Calculated properties

| Crystal | Space group | Method | Remark | Mixing energy relative to Tl₂GeCl₃I₃ and In₂GeCl₃I₃ in the R3m structure [meV per atom] |
|---|---|---|---|---|
| rhombohedral TlInGeCl₃I₃ | #160 | DFT (LDA) | doubtful: the cell and its end members may not have kept one structure | 0.651 |